First-principles data

Within r²SCAN + one-dimensional multiphonon theory with HSE06 coupling, ruthenium at an interstitial site in gallium nitride (net spin 1 μB at charge +1 and 0 μB at charge 0, in a metastable form at charge 0) (remark: one charge is never the lowest (negative U); one charge would lose its carrier to a band; other routes probably dominate; such values missed their lab check badly, and real capture can be far faster) is found to have a σn (direct multiphonon, 300 K, q = +1) of 2.6e-20 cm².
Within PBEsol ΔSCF on r²SCAN+rVV10 geometries, a C atom (bonded to 3 H and N; C-N 1.45 Å; one of 7 alike) of intact adsorbed Hf(NMe2)4 on bare monoclinic HfO2(-111) (coverage 0.76 per nm²) (remark: its lab check passed, but had no case like this) is found to have a C 1s BE (vs. E_vac of the adsorbate-free surface, one-point calibration to experiment) of 290.47 eV.
Within HSE06 on r²SCAN geometries, an In atom (bonded to 6 O; 3.50 Å from the defect) at interstitial H (charge -1; as H on metal; nearest metals Ga at 1.8 Å, In at 1.9 Å, Ga at 2.8 Å, In at 3.1 Å and In at 3.3 Å) in amorphous indium gallium zinc oxide with an atomic ratio of In:Ga:Zn = 2:2:1 (remark: such values missed their lab check, which had only other elements; a learned potential made the glass; usually not the lowest form at this charge) is found to have a ¹¹⁵In quadrupole coupling C_Q (eQV_zz/h) of -194 MHz.
An inhibitor layer of phenol (bound by phenol → C6H5O* + ½ H2) on Cu(111) (clean surface) (1.48 nm² cell) was studied in r²SCAN+rVV10 (remark: this method missed its lab check on layers' densities and losses; the full layer is bonded otherwise than a lone molecule), where its reaction energy per molecule for raising the grafting density from 4 to 4.7 nm⁻² equals -0.79 eV and its reaction energy per molecule for raising the grafting density from 4.7 to 5.4 nm⁻² equals -0.01 eV.
A C atom (in C12H33HfN4; bonded to 3 H and N; 1.6 Å above the adsorbate-free surface's top heavy atom; one of 2 alike) of reacted Hf(NEtMe)4 (turned into C12H33HfN4 (with H from the slab, on O)) on α-quartz SiO2(0001) with a geminal silanol surface concentration of 9.7 × 10¹⁴ cm⁻² (coverage 0.70 per nm²) was studied in r²SCAN+rVV10 (remark: other products may be lower), where its C-H bond length (min) equals 1.09 Å, its largest bond length d(C–H) equals 1.10 Å and its carbon–nitrogen bond length equals 1.45 Å.
Within scalar-relativistic MP2, a free pair of neutral neon and lanthanum atoms (lowest electronic state found, head-on collision, by centre-of-mass energy) (remark: not checked against measurements) is found to have a minimum approach distance at an energy of 3000 eV of 0.3406 Å.
the dipolar dissociation (DD) channel e⁻ + ZrCl3(NCO) → Cl⁻ + [ZrCl2(NCO)]⁺ + e⁻ (gas phase) was studied in B2GP-PLYP-D3(BJ)//ωB97X-D3(BJ) (remark: not checked against measurements), where its thermochemical onset at 0 K equals 9.07 eV.
Interstitial Na at the stacking fault (4,1) on (0001) in hexagonal silicon carbide [P63mc] (4H polytype, Zhdanov numbers counted towards the Si face, charge +1, relative to its lowest site in the bulk on the polar fault's lower-energy side) was studied in r²SCAN (VASP) (remark: not checked against measurements; uncertain by about 0.005 eV from the potential step across the fault), where its relative energy of the site coordinated by 4 C, 0.9 Å from the fault centre towards the anion-terminated face equals 1.469 eV, its defect site energy at a distance of 0.9 Å from the central plane of the fault in the cation-face direction (coordination: 4 Si, 6 C) equals 1.894 eV, its site energy at 1.6 Å from the fault center toward the cation face, next to 4 C equals 1.514 eV, its relative defect energy ΔE at a site with 4 silicon and 6 carbon neighbours, 1.6 Å from the fault mid-plane on the anion-face side equals 1.850 eV, its relative energy of the site coordinated by 4 C, 3.5 Å from the fault centre towards the anion-terminated face equals 1.417 eV and its defect site energy at a distance of 3.7 Å from the central plane of the fault in the cation-face direction (coordination: 3 C, 3 Si) equals 0.115 eV.
A tin substitutional on indium next to an indium-site vacancy in bixbyite indium(III) oxide [Ia-3] (charge -1, spin 1/2, on the In site with 6 O at a mean 2.18 Å and the In site with 6 O at a mean 2.19 Å, about C1 symmetry, nucleus: Sn with 6 O at 1.99 to 2.15 Å, part of the defect, 5.36 Å from the atom with the most spin) was studied in PBEsol on HSE06 geometries (remark: this charge is never the stable one; the isotropic part lacks core polarization), where its isotropic ¹¹⁹Sn hyperfine coupling constant A_iso equals 3.95 MHz and its ¹¹⁹Sn dipolar hyperfine coupling T (A∥ = a_iso + 2T) equals -0.20 MHz.
The band of the wag of H bonded to two Si (one mode per cell) at the reacting site after the step Si2H5* → SiH* + SiH4(g) (at two bonded surface atoms (Si-Si2H5 and Si-H)) on otherwise H-passivated (110) surface of Si (1.3 nm² cell) was studied in rev-vdW-DF2 (remark: the product may have lower forms), where its harmonic frequency equals 674 cm⁻¹.
An H atom (neighbours Ga at 2.11 Å (which has 4 O); nearest O at 2.28 and 2.28 Å) with the most spin in its sphere at interstitial H (charge 0; as H on metal; nearest metals Ga at 2.1 Å, Ga at 2.5 Å, In at 2.5 Å, Ga at 2.6 Å and Ga at 3.1 Å) in amorphous In-Ga mixed oxide with a molar In-to-Ga ratio of 1:2 was studied in HSE06 on r²SCAN geometries (remark: a learned potential made the glass; this form is never the stable one in HSE06), where its isotropic hyperfine constant A_iso of ¹H equals 1248 MHz, its principal ¹H hyperfine coupling constant of least magnitude equals 1242 MHz, its ¹H hyperfine interaction along the principal axis of second-strongest coupling equals 1250 MHz and its largest-magnitude principal value of the ¹H hyperfine tensor equals 1251 MHz.
Within harmonic transition-state theory on rev-vdW-DF2, the reaction Mo(NH)F* → Mo(HF)N* on Mo/N-terminated β-Mo2N(001) (remark: this method missed its lab check on barriers; the barrier may be far too high, as the path may not begin at the reactant's lowest pose) is found to have a log10 k_fwd (s⁻¹) at 200 °C of -10.9, a log10 k_fwd (s⁻¹) at 300 °C of -6.7, a log10 k_fwd (s⁻¹) at 400 °C of -3.7 and a log10 kr (s⁻¹) for the reverse reaction at 300 °C of 9.6.
orthorhombic ScPt2Si [Cmcm] (r2SCAN structure, axes a < c < b) was studied in HSE06 + Boltzmann transport with a constant mean free path (remark: not checked against measurements), where its three-axis-averaged transverse orbital Δρ/ρ(0) at Bℓ = 100 T nm (ℓ the mean free path) equals 0.69 %, its three-axis-averaged transverse orbital Δρ/ρ(0) at Bℓ = 1000 T nm (ℓ the mean free path) equals 25 %, its longitudinal Lorentz-force magnetoresistance Δρ/ρ0 (three-axis mean, B × mean free path = 100 T nm) equals 0.25 % and its longitudinal Lorentz-force magnetoresistance Δρ/ρ0 (three-axis mean, B × mean free path = 1000 T nm) equals 6.6 %.
Within DFT-r2SCAN, an O atom (bonded to 3 Ga; 3.49 Å from the defect) at an O vacancy holding two H (charge +2; as one H on metal and a hydroxyl; the missing O was bonded to 2 In, 1 Ga and 1 Zn; nearest metals Ga at 1.7 Å, In at 2.2 Å, Zn at 2.6 Å, In at 2.7 Å and Ga at 3.7 Å) in amorphous indium gallium zinc oxide with an atomic ratio of In:Ga:Zn = 1:3:2 (remark: such values missed their lab check; a learned potential made the glass) is found to have a NQCC C_Q for ¹⁷O of 4.40 MHz and an electric-field-gradient (EFG) asymmetry η of 0.23.
The reaction Mo(NMe2)4 → Mo(NMe2)3* + NMe2* (Mo(NMe2)4 = tetrakis(dimethylamido)molybdenum) at a full inhibitor layer of butanethiol (bound by BuSH → C4H9* + S* + ½ H2; 2.7 per nm²) on bare W(110) (1.48 nm² cell, gas at 10 Pa) was studied in transition-state theory on optB88-vdW//r²SCAN+rVV10 (remark: not checked against measurements; an unconfirmed saddle; the inhibitors move aside, over an unknown barrier; the product can fall back, so it assumes a further step that takes 1 s; with estimated vibrations), where its log10 of net reaction events per site per second at 150 °C, disregarding competing reactions equals -9.4, its log10 of net reaction events per site per second at 250 °C, disregarding competing reactions equals -9.4 and its log10 of net reaction events per site per second at 350 °C, disregarding competing reactions equals -10.7.
A C atom (bonded to H, C and N; one of 2 alike) of intact adsorbed imidazole on Mo(110) surface with a 1/2 ML (2×1) oxygen overlayer in threefold sites (coverage 0.89 per nm²) was studied in r²SCAN ΔSCF on r²SCAN+rVV10 geometries (remark: not checked against measurements; at best metastable, as a reacted form is lower), where its core-level C 1s binding-energy shift (relative to C bonded to H, C and N in gaseous imidazole, 1.37 and 1.37 Å from its heavy neighbours, after adding the adsorbate-free surface's work function) equals -0.13 eV, its initial-state part of the C 1s shift (relative to C bonded to H, C and N in gaseous imidazole, 1.37 and 1.37 Å from its heavy neighbours, after adding the adsorbate-free surface's work function) equals 2.47 eV and its final-state (screening) part of the C 1s shift (relative to C bonded to H, C and N in gaseous imidazole, 1.37 and 1.37 Å from its heavy neighbours, after adding the adsorbate-free surface's work function) equals -2.60 eV.
An In atom (bonded to 6 O; 3.98 Å from the defect) at an O vacancy holding one H (charge +1; as H on metal; the missing O was bonded to 3 In and 1 Ga; nearest metals In at 2.1 Å, Ga at 2.1 Å, In at 2.4 Å, In at 2.6 Å and In at 3.3 Å) in amorphous In-Ga oxide (In:Ga = 2:1) was studied in LAK on r²SCAN geometries (remark: such values missed their lab check, which had only other elements; a learned potential made the glass), where its ¹¹⁵In quadrupole coupling C_Q (eQV_zz/h) equals -79 MHz.
Within LAK on r²SCAN geometries, InGaZnO4 (R3m) with Si on 25% of the In sites (3.1×10²¹ cm⁻³) (crystal with Ga and Zn in separate layers, periodic array of neutral dopants, at the undoped r2SCAN lattice, no spin-orbit coupling) (remark: not checked against measurements) is found to have a dopant scattering strength for electrons 2.69 eV from the band edge at scattering vector 1.12 Å⁻¹, as rms matrix element times cell volume of 17 eV Å³.
the reaction Ru(CH3CH(CH2)CH3)Cl3* + H* → RuCl3* + CH3CH(CH3)CH3* on Al-terminated RuAl(100) was studied in harmonic transition-state theory on RPBE//rev-vdW-DF2 (remark: a bond is so stretched that an adsorbate may be little more than its pieces), where its lg(k_rev/s⁻¹) at 300 °C, site-normalised, unit coverages equals 6.7.
Within r²SCAN on PBEsol geometries, randomly placed C vacancies in hexagonal tungsten carbide [P-6m2] (2.9 per 100 lattice sites, or 6% of the C sites) is found to have a DOS at EF of 0.19 states/(eV atom).
Within HSE06//r²SCAN+rVV10, β-Si3N4(0001) terminated by 6.0 OH and 6.0 NH per nm², after substitution of 0.7 OH per nm² by F (1.50 nm² cell) (remark: the starting surface has a lower form) is found to have a surface-modification-induced change in vacuum level relative to the electrostatic potential at the slab center of -0.04 eV.
Cu3Au-type VIr3 was studied in DFT-r2SCAN (remark: not checked against measurements), where its total Fermi surface area, summed over both spins equals 28.5 Å⁻², its average carrier speed at the Fermi level equals 6.86 ×10⁵ m/s and its DOS at EF equals 0.420 states/(eV atom).
a single CO molecule on freestanding graphene with a pore formed by removing one six-carbon ring and substituting N for the 6 edge atoms was studied in transition-state theory on rev-vdW-DF2 on r²SCAN+rVV10 geometries (remark: not checked against measurements; rough, by a factor of ten or more; no tunnelling), where its log10 of the crossing frequency in s⁻¹ through a single pore from the gas at 1 bar, 25 °C equals -0.2 and its log10 of the crossing frequency in s⁻¹ through a single pore from the gas at 1 bar, 400 °C equals 3.0.
Within r²SCAN ΔSCF on HSE06 geometries, a Si atom (bonded to 4 C at 1.78 to 1.89 Å; 2.6 Å from the defect's centre; 3.6 Å into the 4H-SiC from the interface at the C face (000-1) of 4H-SiC) at interstitial C (charge 0; spin moment 2 μB; 6.1 Å into the 4H-SiC from the interface at the C face (000-1) of 4H-SiC) in a stack of SiO2 on the polar faces of 4H-SiC (remark: atoms' shifts narrowly missed their lab check; one small model of the interface; the mean of any spin-split line; the frozen core made Si's shifts 12% too large in test molecules) is found to have a Si 2p core-level shift relative to the same atom in the defect-free structure of -0.46 eV.